Compound & System & Functional & Bond length from Co to the ligand's ring N [Å] & Shortest bond length from Co to water [Å] & Longest bond length from Co to water [Å] \\
\hline
aqueous species Co(C2H2N3)(H2O)5⁺ & octahedral, quartet, ligand bound by 1 ring N; ligand, in any protonation state: 1,2,3-triazole & B3LYP-D4/C-PCM with no outer waters & 2.049 & 2.126 & 2.164 \\
[Co(C3H4N2)(H2O)5]2+ in water & octahedral, quartet, ligand bound by 1 ring N, protonated at ring N; ligand, in any protonation state: imidazole & B3LYP-D4/C-PCM with no outer waters & 2.065 & 2.133 & 2.155 \\
aqueous species Co(C2H3N4)(H2O)5⁺ & octahedral, quartet, ligand bound by 1 ring N; ligand, in any protonation state: 3-amino-1,2,4-triazole & B3LYP-D4/C-PCM with no outer waters & 2.068 & 2.129 & 2.167 \\